Simulation summary

DD-PBE0 + transition-state theory with r2SCAN prefactors run on interstitial H in amorphous InGaZnO4 of low density (5.24 g/cm³), 168-atom sample no. 7 (remark: a learned potential made the glass; the activation energy is too high, to judge by measurements) finished: log10 of the pre-exponential factor of the diffusion coefficient in cm²/s, q = +1, from 100 to 400 °C = -0.9